DFT results

hexagonal ZrO; HSE06+SOC; intrinsic Seebeck coefficient at room temperature: -10 uV/K; intrinsic Seebeck coefficient at 600 K: -22 uV/K; intrinsic Seebeck coefficient at 900 K: -26 uV/K
Ba4SrSn5O15 in P4/mmm; r2SCAN+SOC; intrinsic Seebeck coefficient at 900 K: -774 uV/K
Bi2Te3 in Fmm2; r2SCAN+SOC (remark: The undoped crystal's own electrons and holes change the coefficient by 10 μV/K or more up to 10¹⁹ per cm³ at 300 K, up to 10²⁰ at 600 K and up to 10²⁰ at 900 K, and the second set's often at heavier doping and lower temperature too. Those values, of which some even have their sign reversed, hang on the gap, and on giving electrons and holes the same relaxation time. r2SCAN usually makes a gap too narrow. HSE06 gives these bands a gap of 0.18 eV); intrinsic Seebeck coefficient at room temperature: -114 uV/K; intrinsic Seebeck coefficient at 600 K: -57 uV/K; intrinsic Seebeck coefficient at 900 K: -37 uV/K
YCuSnSeS2 in Cmcm; r2SCAN+SOC (remark: The undoped crystal's own electrons and holes change the coefficient by 10 μV/K or more up to 10¹⁸ per cm³ at 900 K, and the second set's often at heavier doping and lower temperature too. Those values hang on the gap, and on giving electrons and holes the same relaxation time. r2SCAN usually makes a gap too narrow. HSE06 gives these bands a gap of 1.69 eV); Seebeck coefficient along a at zero doping and T = 600 K: -409 uV/K; Seebeck coefficient along a at zero doping and T = 900 K: -260 uV/K; Seebeck tensor component Sbb at 600 K without doping: -423 uV/K; Seebeck tensor component Sbb at 900 K without doping: -368 uV/K; undoped thermopower at 600 K with ∇T along c: -552 uV/K; undoped thermopower at 900 K with ∇T along c: -314 uV/K